First-principles data

AlB2-type CaSi2 (space group P6/mmm), at 2.5 GPa | HSE | average DOS within approximately ±0.2 eV of the Fermi level 0.456 states/eV per atom | average Fermi velocity 6.816 10⁵ m/s
ScGeSb (space group P4/nmm) | vdW-DF-cx | average DOS within approximately ±0.2 eV of the Fermi level 0.646 states/eV per atom
intermetallic IrPd₂Zn (space group I4/mmm, tetragonal) | GGA-PBEsol | average DOS within approximately ±0.2 eV of the Fermi level 1.197 states/eV per atom | average Fermi velocity 2.112 10⁵ m/s | Hill-averaged shear modulus G_H 71.29 GPa | VRH Young's modulus 193.1 GPa | elastic tensor component C11 278.6 GPa | elastic tensor component C12 186.2 GPa
intermetallic SrZnSn (space group P6₃/mmc, hexagonal) | DFT-LDA | average DOS within approximately ±0.2 eV of the Fermi level 0.294 states/eV per atom
intermetallic SrPd₂Sn₂ (space group I4/mmm, tetragonal) | rev-vdW-DF2 | average DOS within approximately ±0.2 eV of the Fermi level 0.557 states/eV per atom
NaCl-type indium monotelluride, under biaxial strain of +1.2% in the (111) plane | WC | average DOS within approximately ±0.2 eV of the Fermi level 0.498 states/eV per atom | average Fermi velocity 9.410 10⁵ m/s
Ge₂N₂S (space group I4/mmm, tetragonal) | SG4 | average DOS within approximately ±0.2 eV of the Fermi level 0.401 states/eV per atom
CoAl₄As₄Se (space group R3m, rhombohedral) | PBEsol+SOC | average DOS within approximately ±0.2 eV of the Fermi level 0.243 states/eV per atom | largest single-site spin moment (m_max) 2.153 μ_B | maximum absolute m_orb over all atomic sites 0.204 μ_B
intermetallic TaMo (space group Cmme, orthorhombic) | HSE | average DOS within approximately ±0.2 eV of the Fermi level 0.589 states/eV per atom | average Fermi velocity 6.495 10⁵ m/s
Fe2Pt (space group Cmmm) | GGA-PBEsol | average DOS within approximately ±0.2 eV of the Fermi level 1.018 states/eV per atom | spin polarisation in the vicinity of the Fermi level -44.12 % | largest single-site spin moment (m_max) 2.724 μ_B
intermetallic In₃Zn₂Sn (space group P4/mmm, tetragonal), lattice fixed to that of Mg₃Zn₂Sn | r2SCAN+SOC | average DOS within approximately ±0.2 eV of the Fermi level 0.384 states/eV per atom
full-Heusler FeCo₂Ge, uniaxial [111] strain of +1.6% | GGA-PBEsol | average DOS within approximately ±0.2 eV of the Fermi level 1.161 states/eV per atom | average Fermi velocity 2.107 10⁵ m/s | spin polarisation in the vicinity of the Fermi level -67.38 % | largest single-site spin moment (m_max) 2.807 μ_B | energy difference ΔE with respect to the unstrained lattice 2.565 meV per atom | uniaxial stress σ (positive in tension) 4.599 GPa
CrSnO₂ (chromium tin oxide) (space group P6₃/mmc, hexagonal) | BLYP | average DOS within approximately ±0.2 eV of the Fermi level 0.119 states/eV per atom | spin polarisation in the vicinity of the Fermi level 14.53 % | largest single-site spin moment (m_max) 2.807 μ_B
intermetallic NiAu₄In (space group P4/mmm, tetragonal), lattice fixed to that of NiAu₄Ag | DFT-LDA | average DOS within approximately ±0.2 eV of the Fermi level 0.473 states/eV per atom
Zr2Cu2GeSiP2 (space group P-4m2) | MN12-SX | average DOS within approximately ±0.2 eV of the Fermi level 0.079 states/eV per atom
B2 ruthenium aluminide (space group Pm3̄m, cubic), uniaxial strain ∥ [001]: -3.6%, transverse dimensions constant | r2SCAN+SOC | average DOS within approximately ±0.2 eV of the Fermi level 0.702 states/eV per atom | average Fermi velocity 6.052 10⁵ m/s | intraband plasma frequency ω_p (isotropic average) 8.145 eV | basal-plane Drude plasma energy ħω_p 8.090 eV | ħω_p,c 8.254 eV | direction-averaged ρλ 5.580 10⁻¹⁶ Ω m²
Y₂ZrO₃ (yttrium zirconium oxide) (space group I4/mmm, tetragonal) | HSE (remark: doubtful) | average DOS within approximately ±0.2 eV of the Fermi level 0.206 states/eV per atom
SrCuSn₂Si (strontium copper tin silicide) (space group I4mm, tetragonal) | r²SCAN | average DOS within approximately ±0.2 eV of the Fermi level 0.201 states/eV per atom
BaCo₂Sb₂ (barium cobalt antimonide) (space group I4/mmm, tetragonal), lattice fixed to that of BaRh₂Sb₂ | GGA-PBEsol | average DOS within approximately ±0.2 eV of the Fermi level 0.776 states/eV per atom | spin polarisation in the vicinity of the Fermi level 20.84 % | largest single-site spin moment (m_max) 0.550 μ_B
LaPdSn (space group P-62m), +3% uniaxial strain along [11-20] | r²SCAN | average DOS within approximately ±0.2 eV of the Fermi level 0.267 states/eV per atom | energy difference ΔE with respect to the unstrained lattice 6.032 meV per atom | uniaxial stress σ (positive in tension) 2.673 GPa
Heusler TaNi₂Ga | WC | average DOS within approximately ±0.2 eV of the Fermi level 0.552 states/eV per atom | average Fermi velocity 3.645 10⁵ m/s
intermetallic Ag₂CuAl₃ (space group Cmmm, orthorhombic) | rev-vdW-DF2 | average DOS within approximately ±0.2 eV of the Fermi level 0.377 states/eV per atom
MgAgTe₂ (magnesium silver telluride) (space group Amm2, orthorhombic) | GGA-PBEsol | average DOS within approximately ±0.2 eV of the Fermi level 0.410 states/eV per atom | average Fermi velocity 4.770 10⁵ m/s | Hill-averaged shear modulus G_H 15.12 GPa | VRH Young's modulus 39.67 GPa | intraband plasma frequency ω_p (isotropic average) 3.514 eV | direction-averaged ρλ 24.05 10⁻¹⁶ Ω m²
intermetallic TiNbGa₂ (space group P4/mmm, tetragonal) | r²SCAN | average DOS within approximately ±0.2 eV of the Fermi level 0.448 states/eV per atom | average Fermi velocity 5.488 10⁵ m/s | intraband plasma frequency ω_p (isotropic average) 5.125 eV | basal-plane Drude plasma energy ħω_p 5.111 eV | ħω_p,c 5.151 eV | direction-averaged ρλ 11.84 10⁻¹⁶ Ω m²